1. amorphous mixed oxide of indium, gallium and zinc in the atomic proportions 3:2:1, In atom (with a share of the trapped electrons; neighbours O at 2.08, 2.13 and 2.18 Å; nearest metal In at 2.92 Å; 1.67 Å from the defect) at an O vacancy (charge 0; the missing O was bonded to 4 In; nearest metals In at 1.7 Å, In at 2.1 Å, In at 2.1 Å, In at 2.3 Å and Ga at 3.3 Å): HSE06 on r2SCAN geometries (remark: such values missed their lab check, which had only other elements; a learned potential made the glass) ¹¹⁵In quadrupolar coupling constant C_Q -226 MHz, EFG asymmetry parameter η 0.58
2. sapphire (Al2O3), S_O defect, charge +1, spin 1/2, about C2 symmetry, nucleus: Al with 6 O at 1.84 to 2.06 Å, 4.74 Å from the atom with the most spin, mean of 2 alike: DD-PBE0 on HSE06 geometries (remark: this charge is never the stable one; the isotropic part lacks core polarization) ²⁷Al Fermi contact coupling A_iso 1.98 MHz, ²⁷Al anisotropic hyperfine constant b (A∥ = a + 2b) 1.02 MHz
3. hexagonal La2O3 [#164], C_O defect, N↑ − N↓ equivalent to 1 μB at q = +3 and 2 μB at q = +2, higher-lying local minimum at q = +3: hybrid DFT (HSE06) (remark: one charge is never the lowest (negative U); such values missed their lab check) 0 K emission peak width (FWHM) for capture of a CBM electron by the +3 charge state 0.48 eV
4. clean Si(001)-2×1, band of the Si-H stretch of SiH bonded to three Si (one mode per cell) at the reacting site after the step Ge2H6(g) → Ge2H5* + H* (at neighbouring atoms of two dimers in one row (bare Si and bare Ge)), 2.4 nm² cell: rev-vdW-DF2 (remark: the product may have lower forms) avg. bond length (stretching bonds) 1.510 Å
5. gaseous YCl2I, name: dichloroiodoyttrium: G0W0@ωB97X-D3(BJ)//ωB97X-D3(BJ) (remark: not checked against measurements) ionization energy of occupied level 1, counted from the highest, degenerate levels grouped 10.2 eV, ionization energy of occupied level 2, counted from the highest, degenerate levels grouped 10.9 eV, ionization energy of occupied level 3, counted from the highest, degenerate levels grouped 11.9 eV, ionization energy of occupied level 4, counted from the highest, degenerate levels grouped 12.2 eV, ionization energy of occupied level 5, counted from the highest, degenerate levels grouped 12.5 eV, ionization energy of occupied level 6, counted from the highest, degenerate levels grouped 12.9 eV
6. ferroelectric orthorhombic (Pca2_1) Hf0.5Zr0.5O2(111) sandwiched between short-circuited Ir(111) electrodes, 6 cation planes thick, ordered alloy, fcc Ir strained to fit the film, abrupt single-domain model, polarization counted from cubic fluorite, polarized from bottom to top, with one O vacancy just under cation plane 3 from the bottom (by its place in the cubic fluorite), on a site that is fourfold in the bulk, one per 45 Å², neutral cell: PBEsol with a finer k-mesh on r2SCAN+rVV10 geometries (remark: not checked against measurements; includes a local reversal of the film's polarization; includes a change in the film far from the defect) uncorrected vacancy formation energy referenced to O2 at 0 K 5.54 eV
7. atomic Rh adsorbed on Al/Rh-terminated RhAl(110) precovered with 4.0 Al(CH3) per nm², 1.01 nm² cell: optB88-vdW//rev-vdW-DF2 (remark: the same calculation in rev-vdW-DF2 missed its lab check on clean surfaces) formation energy with respect to Rh(s) -0.57 eV, change in adsorption energy relative to the clean surface (positive = weaker binding) -1.50 eV
8. 4H-SiC [P63mc], Mg on Si's site next to Si on C's site, on the quasi-cubic site of C and the quasi-cubic site of Si, net spin 2 μB at charge +2 and 1 μB at charge +1, in a metastable form at charge +1: hybrid DFT (HSE06) (remark: one charge is never the lowest (negative U); it has rearranged away from the named sites) ε(2+/+) − E_v 2.00 eV, E_c − ε(2+/+) 1.14 eV
9. Ti(CH3)Cl3 surface species on an Al3Ti(110) slab with aluminum termination: r2SCAN+rVV10//rev-vdW-DF2 (remark: the same calculation in rev-vdW-DF2 missed its lab check) adsorption energy E_ads (negative = bound) -2.34 eV, formation energy relative to Ti(s), CH4(g), HCl(g) and H2(g) -5.49 eV
10. Ag [#225], freestanding 0.71 nm (111) film, 3 layers of atoms, upper face decorated with ordered nitrogen adatoms at an areal density of 6.9 nm⁻²: PBEsol on rescaled r2SCAN geometries (remark: this method missed its lab check on elements' work functions) work function Φ averaged over both faces 5.33 eV
11. the aqueous oxidation of the Ge-H bond of Ge(GeH3)(SiH3)2-H (a cluster model of SiGe) by peracetic acid, 3 further explicit waters, etchant at 1 mol/L, one-step oxidation: B3LYP-D4/C-PCM (remark: this method missed its lab check; B3LYP-D4 and ωB97M-V disagree, so the saddle may be misplaced; ωB97M-V's barriers for Ge and SiGe are far above those from measured etch rates) free energy rise between the two structures that determine the ωB97M-V barrier (25 °C) 82.5 kJ mol⁻¹
12. o-HfO2 [#29], Ti_Hf-Mg_Hf, charge -1, spin 1/2, about C1 symmetry, nucleus: Mg with 7 O at 2.08 to 2.46 Å, part of the defect, 2.08 Å from the atom with the most spin: DD-PBE0 on HSE06 geometries (remark: this charge is never the stable one; the electron may be partly the host's own) ²⁵Mg NQCC 9.34 MHz, integrated spin magnetization in the atom's Voronoi volume -0.005 electrons